[r2SCAN+rVV10] ikaite (CaCO3·6H2O): elastic shear modulus = 16.8 GPa, E = 44.2 GPa, ν = 0.31, calculated density = 1.93 g/cc, bulk modulus (K) = 37.8 GPa, A^U = 1.6 [experiment: density 1.831 g/cm³ (ikaite, X-ray density from cell)]